First-principles data

gaseous AsF3, name: arsenic trifluoride
functional: G0W0@ωB97X-D3(BJ)//ωB97X-D3(BJ)
remark: not checked against measurements
E_B of occupied level 6 (numbered from the HOMO, degenerate levels grouped): 22.1 eV
E_B of occupied level 7 (numbered from the HOMO, degenerate levels grouped): 37.2 eV
E_B of occupied level 8 (numbered from the HOMO, degenerate levels grouped): 38.2 eV